Within r2SCAN+rVV10, La2SeS2 [Cmc2_1] is found to have a ΔH_f of -2.4 eV/atom.
the Y-Mg-In compound Y3MgIn [Cmcm] was studied in r2SCAN, where its ΔH_f equals -0.3 eV/atom.
Within r2SCAN, BaAu2Zn2In [P-3m1] is found to have a ΔH_f of -0.5 eV/atom.
the Mn-Ni-Cu compound MnNiCu14 [Amm2] was studied in r2SCAN, where its ΔH_f equals 0.0 eV/atom.